The Fe_i-Zn_Si associate in diamond cubic Si (No. 227) (charge 0, spin 2, about Cs symmetry, nucleus: Fe with 1 Zn at 2.41 Å and 9 Si at 2.48 to 2.91 Å, part of the defect and with the most spin) was studied in hybrid DFT (HSE06), where its Voronoi spin population of the atom equals 3.156 electrons, its spin-up minus spin-down s occupation in the atom's PAW sphere equals 0.020 electrons, its p-projected spin magnetization within the atom's PAW sphere equals 0.021 electrons and its d-orbital spin population in the atom's PAW sphere equals 3.082 electrons.